Zn5SSe2Te2 [I-4m2], (100) surface, 6.1 Å film by r2SCAN+D4 → theoretical E_gap 1.8 eV
Cs2TlMnCl6 [Fm-3m, no. 225], (110) face, 11.2 Å film by DFT-HSE06 → electron work function 6.1 eV
Pd2Au2Al [I4/mmm, no. 139], (101) face, 8.6 Å film by r2SCAN+SOC → theoretical E_gap 0.0 eV
IrNiSi4 [R-3m] by DFT-r2SCAN → lattice constant a 3.911 Å, lattice constant c 19.24 Å
SnTeS4 [C2/m, no. 12] by HSE06+D3 → average volume per atom 24 Å3/atom
Li2AuSn2 [I41/amd] by DFT-HSE06 (remark: doubtful: it includes the strain energy of another functional's geometry) → formation energy -0.5 eV/atom
AlB2 [P6/mmm, no. 191] by DFT-PBEsol → density of states N(E) averaged over approximately E_F ± 0.4 eV 0.127 states/eV per atom
RbHgSbSe3 [P21/c, no. 14], (001) face, 4.2 Å film by DFT-r2SCAN → EA 3.5 eV
MgSn2 [R32, no. 155], neutral vacancy on the tin sublattice (next to 4 Mg and 8 Sn), 24-atom cell, Sn-rich by DFT-PBEsol → energy of formation 0.5 eV
Cs2ZnSnTe2Se2 [C2] by DFT (LDA) → longitudinal wave velocity of the polycrystalline aggregate 2.684 km s⁻¹, transverse acoustic velocity v_T in polycrystalline form 1.456 km s⁻¹, Debye temperature derived from elastic moduli 150.8 K
Yb4Rh7Ge6 [Im-3m], neutral Rh vacancy (4-fold site), 34-atom cell by DFT-PBEsol (remark: doubtful) → density of states N(E) averaged over approximately E_F ± 0.4 eV 3.354 states/eV per atom, net spin magnetisation per cell 1.302 μ_B
hcp Co, (0001) face, 6.0 Å film by DFT-PBEsol → electron work function 5.1 eV; vs measured: work function = 5.2 eV (single crystal, (0001) face, angle-resolved photoemission)
K2YSbTe4 [P2/m], neutral Y-on-Sb antisite, 32-atom cell by r2SCAN+rVV10 → theoretical widest band gap in the vicinity of the Fermi level 1.860 eV, theoretical electronic gap between occupied and empty levels 1.860 eV
ordered Sn0.5Ge1.5SiN4 [R-3m, no. 166], neutral vacancy on the silicon sublattice, 56-atom cell by DFT-HSE06 → theoretical widest band gap in the vicinity of the Fermi level 1.408 eV, theoretical electronic gap between occupied and empty levels 0.000 eV, net spin magnetisation per cell 3.998 μ_B, highest spin magnetic moment among all atomic sites 0.533 μ_B
Ag6Cu [I4/mmm, no. 139], neutral copper on the silver site (site 3 of 3), 35-atom cell by DFT-r2SCAN → density of states N(E) averaged over approximately E_F ± 0.4 eV 0.265 states/eV per atom
Ru2Al3 [I4/mmm, no. 139], arsenic on the ruthenium site, 25% As by vdW-DF2 → density of states N(E) averaged over approximately E_F ± 0.4 eV 0.237 states/eV per atom
Rb2AgBr3Cl [Amm2, no. 38], neutral vacancy on the chlorine sublattice, 28-atom cell, from the pure elements by DFT-r2SCAN → energy of formation 1.2 eV
CaHf3N [R-3m, no. 166] by DFT-r2SCAN → lattice constant a 6.479 Å, lattice constant c 7.934 Å, mass per unit volume 10.18 g/cm^3, avg. NN distance r_NN 2.480 Å, mean bond length at the Ca site for 12-fold coordination 3.240 Å
HfSSe, free-standing 2D crystal by DFT-r2SCAN → CBM effective mass 0.69 mₑ
Sr2PdAg [P21/m] by PET-OMat-S (machine-learned potential) (remark: without LO-TO splitting) → ω_max(Γ) 130 1/cm
V3Pd6Cu2Ag [Cmmm, no. 65] by DFT-PBEsol → theoretical E_gap 0.0 eV
Ti5Ru4Ga [P4/mmm] by DFT-PBEsol → G_VRH 97.83 GPa, VRH Young's modulus 253.0 GPa, elastic stiffness constant C11 378.6 GPa, elastic stiffness constant C12 118.8 GPa, elastic stiffness constant C13 145.7 GPa, elastic stiffness constant C33 269.7 GPa
Cs2MoCl4I2 [I4/mmm], neutral Cs vacancy, 36-atom cell, from the pure elements by DFT-PBEsol → energy of formation 3.7 eV
CaRhBi [Pnma, no. 62], (001) face, 15.9 Å film by DFT-HSE06 (remark: doubtful: the cells may differ in a second way, such as a distortion that only some of them made, so their differences needn't come from the stated change) → density of states N(E) averaged over approximately E_F ± 0.2 eV 0.438 states/eV per atom
TaNbWSi6 [Fmm2] by MACE-MPA-0 (machine-learned potential) → lowest q = 0 optical phonon frequency ν_opt (minus sign if imaginary) 117.7 1/cm
Ag7Al [I4/mmm, no. 139] by DFT-PBEsol → average volume per atom 16 Å3/atom
D022 VAl3 [I4/mmm] by HISS → density of states N(E) averaged over approximately E_F ± 0.4 eV 0.189 states/eV per atom
Hf3S5Te [P31m, no. 157], neutral tellurium on the sulfur site (site 1 of 2), 27-atom cell by r2SCAN+D3(BJ) → theoretical widest band gap in the vicinity of the Fermi level 0.727 eV, theoretical electronic gap between occupied and empty levels 0.727 eV
CaAg2ZnF8 [C2/m, no. 12], (010) face, 10.3 Å film by DFT-r2SCAN → electron work function 7.3 eV
CrAs2 [Cmc21, no. 36], (100) face, 9.1 Å film by DFT-HSE06 (remark: doubtful) → electron work function 4.4 eV
ZnWO4 [P21/c, no. 14], (001) face, 7.7 Å film by DFT-PBEsol → surface energy γ 0.9 J/m²
H2HgNCl [Pmma, no. 51] by r2SCAN+D3(BJ) → formation energy -0.4 eV/atom